Calculated properties

Q: What does HSE06 on r2SCAN geometries give for a Zn atom (bonded to 4 O; 3.40 Å from the defect) at an O vacancy (charge +2; the missing O was bonded to 3 In and 2 Zn; nearest metals In at 2.0 Å, In at 2.4 Å, Zn at 2.5 Å, Zn at 2.7 Å and In at 2.7 Å) in amorphous In-Zn mixed oxide with a molar In-to-Zn ratio of 1:1 (remark: such values missed their lab check; a learned potential made the glass)?
A: The C_Q(⁶⁷Zn) is 25.8 MHz.

Task: estimate the HSE06 on r2SCAN geometries result for a Ga atom (bonded to 4 O; 3.86 Å from the defect) at an O vacancy (charge 0; the missing O was bonded to 1 In, 1 Ga and 1 Zn; nearest metals In at 1.5 Å, Zn at 1.7 Å, Ga at 2.7 Å, Zn at 2.9 Å and Zn at 3.5 Å) in amorphous InGaZnO4 of low density (4.75 g/cm³) (remark: such values missed their lab check; a learned potential made the glass; includes a lasting rearrangement of the glass).
Answer: ⁷¹Ga quadrupolar coupling constant C_Q -18.3 MHz

Q: What does r2SCAN+rVV10 give for Sc-doped tetragonal (P42/nmc) ZrO2 with Sc on 6.25% of cation sites and compensating vacancies on 1.56% of O sites (film constrained in plane to the (111) net of the polar phase, biaxially strained by -1%, own lowest-energy orientation, alloy modeled by one Zr30Sc2O63 SQS) (remark: not checked against measurements)?
A: The mean high-frequency relative permittivity is 5.07.

Task: estimate the LC-ωPBE-D3(BJ)/SMD//B3LYP-D4 result for the reaction of H2O2 with GeCl(OH)2(OGeH3) in water to give GeCl(OH)2(OOH) and GeH3(OH) (pure water as a continuum only, non-dissociated solutes at 1 mol/L) (remark: checked against only a few measurements).
Answer: ΔG at 25 °C 25.8 kJ/mol

Task: estimate the PBE0-D3(BJ)/SMD//B3LYP-D4 result for the Si–C bond-breaking reaction of Si(OH)F2-CH2SiH3 (a cluster modeling SiC or SiCO) with OH⁻ in water (explicit solvation by 3 further H2O, 1 mol dm⁻³ etchant, by an associative mechanism) (remark: this method missed its lab check).
Answer: activation free energy at 25 °C (largest rise from the reactants or any earlier minimum) 120.6 kJ/mol and log10(k_Eyring/s⁻¹) per bond at 25 °C with 1 mol/L etchant -8.3

Task: estimate the HSE06 on r2SCAN geometries result for an O atom (neighbours Ga at 1.82 Å (which has 3 O), Ga at 1.88 Å (5 O), Zn at 2.22 Å (5 O); 3.01 Å from the defect) at an O vacancy (charge +1; the missing O was bonded to 1 In and 2 Ga; nearest metals Ga at 1.8 Å, Ga at 1.9 Å, In at 2.7 Å, Zn at 3.4 Å and In at 3.5 Å) in amorphous oxide with a metal composition of In:Ga:Zn = 1:3:2 (remark: not checked against measurements; a learned potential made the glass; this form is never the stable one in HSE06).
Answer: one-third of the trace of the ¹⁷O hyperfine tensor -57.1 MHz, ¹⁷O hyperfine coupling Axx (smallest-magnitude principal value) -44.8 MHz, oxygen-17 principal hyperfine parameter A of intermediate magnitude -45.5 MHz and largest-magnitude principal value of the ¹⁷O hyperfine tensor -81.0 MHz

Q: What does r2SCAN+rVV10//rev-vdW-DF2 give for the elementary step CH3C(CH3)NC(CH3)NC(CH2)CH2* + O* → CH3C(CH2)NC(CH3)NC(CH2)CH2* + OH* on Cu(111) (remark: not checked against measurements)?
A: The surface reaction energy ΔE, each adsorbate in its own cell is -0.70 eV.

Task: estimate the rev-vdW-DF2 result for bilayer SnSe2 in antiparallel alignment as it slides from the AbC AcB to the AbC BaC configuration (under +4% biaxial strain, stacking listed bottom to top, anions in uppercase) (remark: not checked against measurements).
Answer: lattice parameter fixed to that of the isolated monolayer at the same strain 3.992 Å, change in the electrostatic potential step (top vacuum minus bottom vacuum) -88.3 mV, switchable vertical polarization in 2D (half the absolute difference in areal dipole density between the two states) 0.391 pC/m, single-layer 2D elastic constant C11 43.3 N/m and single-layer 2D elastic constant C12 8.4 N/m

Task: estimate the harmonic transition-state theory on RPBE//rev-vdW-DF2 result for the elementary step RuCl2(CO)2* → RuCl2(CO)* + CO* on Ru(0001) at an Cl precoverage of 5.9 nm⁻² (1.02 nm² surface supercell) (remark: the barrier may be too high, as the path starts above the reactants' lowest state; the saddle has no imaginary mode on a rigid slab; the barrier may be too low, as DFT didn't follow the whole path; an earlier saddle may be higher).
Answer: log10 of the forward rate coefficient in s⁻¹ at 200 °C -2.3, log10 of the forward rate coefficient in s⁻¹ at 300 °C 0.3 and log10 of the forward rate coefficient in s⁻¹ at 400 °C 2.1

Q: What does r2SCAN-D4//rev-vdW-DF2 give for solid C8H18Si2 (SMILES C[Si](C)(C)C#C[Si](C)(C)C) (P21/c phase, molecular solid, 2 formula units in each primitive cell) (remark: the same calculation in rev-vdW-DF2 missed its lab check on differences between like compounds)?
A: The static sublimation energy without vibrational contributions is 73.3 kJ/mol, the sublimation enthalpy ΔH_sub at 298 K is 67.4 kJ/mol and the change in D4 dispersion energy on sublimation (static, gas minus crystal) is 49.1 kJ/mol.

Q: What does HSE06 on r2SCAN geometries give for an In atom (neighbours O at 2.02, 2.06, 2.15 and 2.17 Å; H at 2.40 Å; nearest metal In at 3.20 Å; 2.4 Å from the defect) at an O vacancy holding one H (charge 0; as H on metal; the missing O was bonded to 2 In, 1 Ga and 1 Zn; nearest metals Ga at 1.9 Å, In at 2.4 Å, Zn at 2.5 Å, In at 2.6 Å and In at 3.6 Å) in amorphous oxide with a metal composition of In:Ga:Zn = 3:2:1 (remark: not checked against measurements; a learned potential made the glass; it may ionize in a larger cell; this method's Ga and In couplings were 30 to 70% too small in two measured radicals; the isotropic part lacks core polarization; this form is never the stable one in HSE06)?
A: The a_iso(¹¹⁵In) is 44.3 MHz, the principal hyperfine parameter Aii of ¹¹⁵In (smallest in magnitude) is 37.5 MHz, the ¹¹⁵In HFCC (intermediate-magnitude principal component) is 38.4 MHz and the ¹¹⁵In hyperfine coupling tensor principal component (largest in magnitude) is 57.1 MHz.

Task: estimate the r2SCAN+rVV10 result for a C atom (bonded to 3 H and Si; C-Si 1.85 Å) of intact adsorbed trimethyl(pyrrolidino)silane on amorphous Al2O3 with 7.2 OH groups/nm² (surface coverage 0.90 nm⁻²) (remark: one small patch, and a learned potential made the glass; the surface is metastable, as it has a lower form; a bond of the surface opens).
Answer: shortest C–H bond length 1.09 Å, C-H bond length (max) 1.10 Å and height relative to the topmost heavy atom of the surface before adsorption 0.3 Å

Task: estimate the ωB97M-V/SMD//B3LYP-D4 with 12 explicit outer waters result for the acid ionization [Ge(OH)2(H2O)](aq) ⇌ H⁺(aq) + [Ge(OH)3]⁻(aq) (remark: this method missed its lab check; the method's mean absolute error on like measurements is 1.6 log units).
Answer: negative base-10 logarithm of the acid dissociation constant at 25 °C 7.3 and standard reaction free energy ΔG° at 25 °C 41.7 kJ/mol

Q: What does DFT (LDA) give for P21/c Hf0.5Zr0.5O2 with 18.8% of the cations replaced by Ge (fully relaxed, single Hf13Zr13Ge6O64 SQS)?
A: The orientationally averaged static dielectric constant, clamped cell is 18.5, the minimum principal value of the static relative permittivity tensor at fixed strain is 15.9, the middle principal static relative permittivity at fixed strain is 18.9 and the largest principal low-frequency dielectric constant, clamped (fixed strain) is 20.6.

Q: What does PBEsol on HSE06 geometries give for interstitial H next to interstitial N in monoclinic HfO2 (P21/c) (charge +1, spin 1/2, about C1 symmetry, nucleus: N with 1 H at 1.05 Å, 1 O at 1.35 Å and 4 Hf at 2.18 to 2.83 Å, part of the defect and with the most spin) (remark: this charge is never the stable one)?
A: The a_iso(¹⁴N) is 18.9 MHz, the axial part b of the ¹⁴N hyperfine interaction (A∥ = a_iso + 2b) is 33.1 MHz and the spin-up minus spin-down electron count in the atom's Voronoi cell is 0.546 electrons.

Q: What does r2SCAN+rVV10 give for a nonpolar o-phase (Pbcn) ZrO2 (001) film with 6 layers of metal ions and vacuum on both sides (1 adsorbed H2O per face per 28 Å² surface unit cell, indices based on a 5.0 × 5.6 × 5.2 Å unit cell) (remark: not checked against measurements; the Pbcn crystal isn't quite a minimum; it may have no barrier to the lower form; sensitive to the arrangement of H; only metastable)?
A: The magnitude of the vacuum potential step across the slab is 0.00 eV.